Within binary-encounter-Bethe (BEB) theory on G0W0 levels//ωB97X-D3(BJ), gaseous AsMe2(OSiMe3) (name: dimethyl(trimethylsiloxy)arsine) (remark: not checked against measurements) is found to have a 70 eV total electron ionisation (EI) cross-section of 25.3 Å², a 100 eV total electron ionisation (EI) cross-section of 24.3 Å², a 200 eV total electron ionisation (EI) cross-section of 18.9 Å², a 500 eV total electron ionisation (EI) cross-section of 10.9 Å² and a 1000 eV total electron ionisation (EI) cross-section of 6.55 Å². gaseous ScCl2(NEtMe) (name: dichloro(ethylmethylamido)scandium) was studied in binary-encounter-Bethe (BEB) theory on G0W0 levels//ωB97X-D3(BJ) (remark: not checked against measurements), where its 70 eV total electron ionisation (EI) cross-section equals 21.8 Å², its 100 eV total electron ionisation (EI) cross-section equals 21.0 Å², its 200 eV total electron ionisation (EI) cross-section equals 16.5 Å², its 500 eV total electron ionisation (EI) cross-section equals 9.59 Å² and its 1000 eV total electron ionisation (EI) cross-section equals 5.79 Å². gaseous S(NEtMe)2 (name: bis(ethylmethylamido)sulfur) was studied in binary-encounter-Bethe (BEB) theory on G0W0 levels//ωB97X-D3(BJ) (remark: not checked against measurements), where its 70 eV total electron ionisation (EI) cross-section equals 26.9 Å², its 100 eV total electron ionisation (EI) cross-section equals 26.0 Å², its 200 eV total electron ionisation (EI) cross-section equals 20.4 Å², its 500 eV total electron ionisation (EI) cross-section equals 11.8 Å² and its 1000 eV total electron ionisation (EI) cross-section equals 7.14 Å². gaseous HfCl3(OPh) (name: trichloro(phenoxo)hafnium) was studied in binary-encounter-Bethe (BEB) theory on G0W0 levels//ωB97X-D3(BJ) (remark: not checked against measurements), where its 70 eV total electron ionisation (EI) cross-section equals 28.8 Å², its 100 eV total electron ionisation (EI) cross-section equals 28.0 Å², its 200 eV total electron ionisation (EI) cross-section equals 22.1 Å², its 500 eV total electron ionisation (EI) cross-section equals 12.9 Å² and its 1000 eV total electron ionisation (EI) cross-section equals 7.80 Å². gaseous SeCl(OiPr) (name: chloro(isopropoxo)selenium) was studied in binary-encounter-Bethe (BEB) theory on G0W0 levels//ωB97X-D3(BJ) (remark: not checked against measurements), where its 70 eV total electron ionisation (EI) cross-section equals 17.9 Å², its 100 eV total electron ionisation (EI) cross-section equals 17.3 Å², its 200 eV total electron ionisation (EI) cross-section equals 13.5 Å², its 500 eV total electron ionisation (EI) cross-section equals 7.87 Å² and its 1000 eV total electron ionisation (EI) cross-section equals 4.75 Å². gaseous SiH2(PH3) (name: dihydrido(phosphine)silicon) was studied in binary-encounter-Bethe (BEB) theory on G0W0 levels//ωB97X-D3(BJ) (remark: not checked against measurements), where its 70 eV total electron ionisation (EI) cross-section equals 10.1 Å², its 100 eV total electron ionisation (EI) cross-section equals 9.21 Å², its 200 eV total electron ionisation (EI) cross-section equals 6.64 Å², its 500 eV total electron ionisation (EI) cross-section equals 3.61 Å² and its 1000 eV total electron ionisation (EI) cross-section equals 2.12 Å². gaseous BCl(OtBu) (name: (tert-butoxo)chloroboron) was studied in binary-encounter-Bethe (BEB) theory on G0W0 levels//ωB97X-D3(BJ) (remark: not checked against measurements), where its 70 eV total electron ionisation (EI) cross-section equals 18.0 Å², its 100 eV total electron ionisation (EI) cross-section equals 17.5 Å², its 200 eV total electron ionisation (EI) cross-section equals 13.9 Å², its 500 eV total electron ionisation (EI) cross-section equals 8.17 Å² and its 1000 eV total electron ionisation (EI) cross-section equals 4.95 Å². gaseous Ti(NMe2)(OH)3 (name: (dimethylamido)trihydroxotitanium) was studied in binary-encounter-Bethe (BEB) theory on G0W0 levels//ωB97X-D3(BJ) (remark: not checked against measurements), where its 70 eV total electron ionisation (EI) cross-section equals 18.5 Å², its 100 eV total electron ionisation (EI) cross-section equals 18.5 Å², its 200 eV total electron ionisation (EI) cross-section equals 15.3 Å², its 500 eV total electron ionisation (EI) cross-section equals 9.28 Å² and its 1000 eV total electron ionisation (EI) cross-section equals 5.70 Å². gaseous ZrCpH3 (name: (cyclopentadienyl)trihydridozirconium) was studied in binary-encounter-Bethe (BEB) theory on G0W0 levels//ωB97X-D3(BJ) (remark: not checked against measurements), where its 70 eV total electron ionisation (EI) cross-section equals 18.2 Å², its 100 eV total electron ionisation (EI) cross-section equals 17.4 Å², its 200 eV total electron ionisation (EI) cross-section equals 13.5 Å², its 500 eV total electron ionisation (EI) cross-section equals 7.79 Å² and its 1000 eV total electron ionisation (EI) cross-section equals 4.70 Å². gaseous SnCl2(NH3) (name: amminedichlorotin) was studied in binary-encounter-Bethe (BEB) theory on G0W0 levels//ωB97X-D3(BJ) (remark: not checked against measurements), where its 70 eV total electron ionisation (EI) cross-section equals 15.0 Å², its 100 eV total electron ionisation (EI) cross-section equals 14.0 Å², its 200 eV total electron ionisation (EI) cross-section equals 10.6 Å², its 500 eV total electron ionisation (EI) cross-section equals 5.96 Å² and its 1000 eV total electron ionisation (EI) cross-section equals 3.55 Å². gaseous GaCl2(NiPr2) (name: dichloro(diisopropylamido)gallium) was studied in binary-encounter-Bethe (BEB) theory on Hartree-Fock orbitals with an ωB97M-V threshold (remark: not checked against measurements), where its 70 eV total electron ionisation (EI) cross-section equals 25.8 Å², its 100 eV total electron ionisation (EI) cross-section equals 25.2 Å², its 200 eV total electron ionisation (EI) cross-section equals 20.2 Å², its 500 eV total electron ionisation (EI) cross-section equals 12.0 Å² and its 1000 eV total electron ionisation (EI) cross-section equals 7.38 Å². Within binary-encounter-Bethe (BEB) theory on G0W0 levels//ωB97X-D3(BJ), gaseous SiMeI (name: iodo(methyl)silicon) (remark: not checked against measurements) is found to have a 70 eV total electron ionisation (EI) cross-section of 12.6 Å², a 100 eV total electron ionisation (EI) cross-section of 11.6 Å², a 200 eV total electron ionisation (EI) cross-section of 8.43 Å², a 500 eV total electron ionisation (EI) cross-section of 4.63 Å² and a 1000 eV total electron ionisation (EI) cross-section of 2.73 Å². Within binary-encounter-Bethe (BEB) theory on Hartree-Fock orbitals with an ωB97M-V threshold, gaseous Mg(SiMe3)Cl (name: chloro(trimethylsilyl)magnesium) (remark: not checked against measurements) is found to have a 70 eV total electron ionisation (EI) cross-section of 18.2 Å², a 100 eV total electron ionisation (EI) cross-section of 17.2 Å², a 200 eV total electron ionisation (EI) cross-section of 13.1 Å², a 500 eV total electron ionisation (EI) cross-section of 7.39 Å² and a 1000 eV total electron ionisation (EI) cross-section of 4.41 Å². gaseous Me-amd (name: the neutral radical of the N,N'-dimethylacetamidinato ligand) was studied in binary-encounter-Bethe (BEB) theory on G0W0 levels//ωB97X-D3(BJ) (remark: not checked against measurements), where its 70 eV total electron ionisation (EI) cross-section equals 15.4 Å², its 100 eV total electron ionisation (EI) cross-section equals 15.0 Å², its 200 eV total electron ionisation (EI) cross-section equals 12.0 Å², its 500 eV total electron ionisation (EI) cross-section equals 7.08 Å² and its 1000 eV total electron ionisation (EI) cross-section equals 4.30 Å². Within binary-encounter-Bethe (BEB) theory on G0W0 levels//ωB97X-D3(BJ), gaseous Mg(EtCp)F (name: (ethylcyclopentadienyl)fluoromagnesium) (remark: not checked against measurements) is found to have a 70 eV total electron ionisation (EI) cross-section of 20.6 Å², a 100 eV total electron ionisation (EI) cross-section of 20.1 Å², a 200 eV total electron ionisation (EI) cross-section of 16.0 Å², a 500 eV total electron ionisation (EI) cross-section of 9.43 Å² and a 1000 eV total electron ionisation (EI) cross-section of 5.73 Å². Within binary-encounter-Bethe (BEB) theory on Hartree-Fock orbitals with an ωB97M-V threshold, gaseous Si(OMe)3(Me-amd) (name: (N,N'-dimethylacetamidinato)trimethoxysilane) (remark: not checked against measurements) is found to have a 70 eV total electron ionisation (EI) cross-section of 28.5 Å², a 100 eV total electron ionisation (EI) cross-section of 28.4 Å², a 200 eV total electron ionisation (EI) cross-section of 23.3 Å², a 500 eV total electron ionisation (EI) cross-section of 14.0 Å² and a 1000 eV total electron ionisation (EI) cross-section of 8.54 Å². gaseous SbH2(NCO) (name: dihydrido(isocyanato)antimony) was studied in binary-encounter-Bethe (BEB) theory on G0W0 levels//ωB97X-D3(BJ) (remark: not checked against measurements), where its 70 eV total electron ionisation (EI) cross-section equals 9.77 Å², its 100 eV total electron ionisation (EI) cross-section equals 9.50 Å², its 200 eV total electron ionisation (EI) cross-section equals 7.55 Å², its 500 eV total electron ionisation (EI) cross-section equals 4.44 Å² and its 1000 eV total electron ionisation (EI) cross-section equals 2.70 Å². gaseous Zr(SiH3)4 (name: tetrakis(silyl)zirconium) was studied in binary-encounter-Bethe (BEB) theory on G0W0 levels//ωB97X-D3(BJ) (remark: not checked against measurements), where its 70 eV total electron ionisation (EI) cross-section equals 24.9 Å², its 100 eV total electron ionisation (EI) cross-section equals 22.9 Å², its 200 eV total electron ionisation (EI) cross-section equals 16.7 Å², its 500 eV total electron ionisation (EI) cross-section equals 9.21 Å² and its 1000 eV total electron ionisation (EI) cross-section equals 5.44 Å². Within binary-encounter-Bethe (BEB) theory on G0W0 levels//ωB97X-D3(BJ), gaseous PMe2(OSiMe3) (name: dimethyl(trimethylsiloxy)phosphine) (remark: not checked against measurements) is found to have a 70 eV total electron ionisation (EI) cross-section of 24.8 Å², a 100 eV total electron ionisation (EI) cross-section of 23.8 Å², a 200 eV total electron ionisation (EI) cross-section of 18.6 Å², a 500 eV total electron ionisation (EI) cross-section of 10.7 Å² and a 1000 eV total electron ionisation (EI) cross-section of 6.46 Å². gaseous PbS (name: lead monosulfide) was studied in binary-encounter-Bethe (BEB) theory on G0W0 levels//ωB97X-D3(BJ) (remark: not checked against measurements; too low, as an outer core shell is left out), where its 70 eV total electron ionisation (EI) cross-section equals 9.12 Å², its 100 eV total electron ionisation (EI) cross-section equals 8.16 Å², its 200 eV total electron ionisation (EI) cross-section equals 5.75 Å², its 500 eV total electron ionisation (EI) cross-section equals 3.08 Å² and its 1000 eV total electron ionisation (EI) cross-section equals 1.80 Å². Within binary-encounter-Bethe (BEB) theory on G0W0 levels//ωB97X-D3(BJ), gaseous In(OiPr)3 (name: triisopropoxoindium) (remark: not checked against measurements) is found to have a 70 eV total electron ionisation (EI) cross-section of 35.9 Å², a 100 eV total electron ionisation (EI) cross-section of 35.5 Å², a 200 eV total electron ionisation (EI) cross-section of 28.8 Å², a 500 eV total electron ionisation (EI) cross-section of 17.3 Å² and a 1000 eV total electron ionisation (EI) cross-section of 10.6 Å². gaseous NO (name: nitric oxide) was studied in binary-encounter-Bethe (BEB) theory on G0W0 levels//ωB97X-D3(BJ) (remark: not checked against measurements), where its 70 eV total electron ionisation (EI) cross-section equals 2.81 Å², its 100 eV total electron ionisation (EI) cross-section equals 2.94 Å², its 200 eV total electron ionisation (EI) cross-section equals 2.59 Å², its 500 eV total electron ionisation (EI) cross-section equals 1.65 Å² and its 1000 eV total electron ionisation (EI) cross-section equals 1.03 Å². Within binary-encounter-Bethe (BEB) theory on G0W0 levels//ωB97X-D3(BJ), gaseous RuMeF2 (name: difluoro(methyl)ruthenium) (remark: not checked against measurements) is found to have a 70 eV total electron ionisation (EI) cross-section of 10.8 Å², a 100 eV total electron ionisation (EI) cross-section of 11.0 Å², a 200 eV total electron ionisation (EI) cross-section of 9.46 Å², a 500 eV total electron ionisation (EI) cross-section of 5.94 Å² and a 1000 eV total electron ionisation (EI) cross-section of 3.70 Å². Within binary-encounter-Bethe (BEB) theory on Hartree-Fock orbitals with an ωB97M-V threshold, gaseous Ru(PF3)5 (name: pentakis(trifluorophosphine)ruthenium) (remark: not checked against measurements) is found to have a 70 eV total electron ionisation (EI) cross-section of 25.8 Å², a 100 eV total electron ionisation (EI) cross-section of 27.9 Å², a 200 eV total electron ionisation (EI) cross-section of 25.7 Å², a 500 eV total electron ionisation (EI) cross-section of 17.0 Å² and a 1000 eV total electron ionisation (EI) cross-section of 10.9 Å². gaseous ZnMe(dmp) (name: (3-dimethylaminopropyl)(methyl)zinc) was studied in binary-encounter-Bethe (BEB) theory on G0W0 levels//ωB97X-D3(BJ) (remark: not checked against measurements), where its 70 eV total electron ionisation (EI) cross-section equals 23.0 Å², its 100 eV total electron ionisation (EI) cross-section equals 22.7 Å², its 200 eV total electron ionisation (EI) cross-section equals 18.6 Å², its 500 eV total electron ionisation (EI) cross-section equals 11.4 Å² and its 1000 eV total electron ionisation (EI) cross-section equals 7.07 Å². Within binary-encounter-Bethe (BEB) theory on G0W0 levels//ωB97X-D3(BJ), gaseous Rh(hfac)(C2H4) (name: (ethylene)(hexafluoroacetylacetonato)rhodium) (remark: not checked against measurements) is found to have a 70 eV total electron ionisation (EI) cross-section of 29.8 Å², a 100 eV total electron ionisation (EI) cross-section of 30.5 Å², a 200 eV total electron ionisation (EI) cross-section of 26.4 Å², a 500 eV total electron ionisation (EI) cross-section of 16.6 Å² and a 1000 eV total electron ionisation (EI) cross-section of 10.4 Å². gaseous TeCl3 (name: tellurium trichloride) was studied in binary-encounter-Bethe (BEB) theory on G0W0 levels//ωB97X-D3(BJ) (remark: not checked against measurements), where its 70 eV total electron ionisation (EI) cross-section equals 15.4 Å², its 100 eV total electron ionisation (EI) cross-section equals 14.5 Å², its 200 eV total electron ionisation (EI) cross-section equals 10.9 Å², its 500 eV total electron ionisation (EI) cross-section equals 6.12 Å² and its 1000 eV total electron ionisation (EI) cross-section equals 3.64 Å². Within binary-encounter-Bethe (BEB) theory on G0W0 levels//ωB97X-D3(BJ), gaseous SiH3(NC4H8) (name: (pyrrolidino)silane) (remark: not checked against measurements) is found to have a 70 eV total electron ionisation (EI) cross-section of 17.7 Å², a 100 eV total electron ionisation (EI) cross-section of 17.1 Å², a 200 eV total electron ionisation (EI) cross-section of 13.3 Å², a 500 eV total electron ionisation (EI) cross-section of 7.68 Å² and a 1000 eV total electron ionisation (EI) cross-section of 4.62 Å². Within binary-encounter-Bethe (BEB) theory on G0W0 levels//ωB97X-D3(BJ), gaseous AlH2(SiMe3) (name: dihydrido(trimethylsilyl)aluminium) (remark: not checked against measurements) is found to have a 70 eV total electron ionisation (EI) cross-section of 17.7 Å², a 100 eV total electron ionisation (EI) cross-section of 16.6 Å², a 200 eV total electron ionisation (EI) cross-section of 12.5 Å², a 500 eV total electron ionisation (EI) cross-section of 7.03 Å² and a 1000 eV total electron ionisation (EI) cross-section of 4.19 Å². Within binary-encounter-Bethe (BEB) theory on Hartree-Fock orbitals with an ωB97M-V threshold, gaseous Ti(MeCp)H3 (name: trihydrido(methylcyclopentadienyl)titanium) (remark: not checked against measurements) is found to have a 70 eV total electron ionisation (EI) cross-section of 17.4 Å², a 100 eV total electron ionisation (EI) cross-section of 17.0 Å², a 200 eV total electron ionisation (EI) cross-section of 13.5 Å², a 500 eV total electron ionisation (EI) cross-section of 7.93 Å² and a 1000 eV total electron ionisation (EI) cross-section of 4.82 Å². Within binary-encounter-Bethe (BEB) theory on G0W0 levels//ωB97X-D3(BJ), gaseous SbH2(vinyl) (name: dihydrido(vinyl)antimony) (remark: not checked against measurements) is found to have a 70 eV total electron ionisation (EI) cross-section of 10.9 Å², a 100 eV total electron ionisation (EI) cross-section of 10.2 Å², a 200 eV total electron ionisation (EI) cross-section of 7.62 Å², a 500 eV total electron ionisation (EI) cross-section of 4.28 Å² and a 1000 eV total electron ionisation (EI) cross-section of 2.54 Å². Within binary-encounter-Bethe (BEB) theory on G0W0 levels//ωB97X-D3(BJ), gaseous SiCl2(OiPr) (name: dichloro(isopropoxo)silicon) (remark: not checked against measurements) is found to have a 70 eV total electron ionisation (EI) cross-section of 19.7 Å², a 100 eV total electron ionisation (EI) cross-section of 19.1 Å², a 200 eV total electron ionisation (EI) cross-section of 15.0 Å², a 500 eV total electron ionisation (EI) cross-section of 8.74 Å² and a 1000 eV total electron ionisation (EI) cross-section of 5.27 Å².